Within PET-OMat-S (machine-learned potential), Co$_{2}$Ir$_{2}$Sb$_{4}$TeSe$_{3}$ (space group P1) is found to have a transverse acoustic velocity v$_{T}$ in polycrystalline form of 2.654 km s⁻¹ and a Debye temperature (elastic) of 323.4 K.